Computed values

r2SCAN+rVV10 run on Al8As3N5 [I-4m2] (remark: doubtful: it includes the strain energy of another functional's geometry) finished: alloy formation enthalpy from the F-43m parent compounds AlAs and AlN = 433.7 meV per atom